Computed values

Task: estimate the DFT-r2SCAN result for mercury zinc telluride (HgZn2Te3) (Imm2).
Answer: directionally averaged hole effective mass (harmonic mean) 0.169 m0

Task: estimate the r2SCAN+D3(BJ) result for C18H10Cl2O2S2 (P-1) (at 1.5 gigapascals).
Answer: directionally averaged hole effective mass (harmonic mean) 3.905 m0

Task: estimate the TM result for bismuth niobium oxide (Bi3NbO7) (C2221) ((010) in-plane biaxial strain of +2.4%, no out-of-plane cell relaxation).
Answer: directionally averaged hole effective mass (harmonic mean) 1.252 m0

Task: estimate the PBEsol+D3(BJ) result for CH2ClI (Pna21) (at 2 gigapascals).
Answer: directionally averaged hole effective mass (harmonic mean) 1.751 m0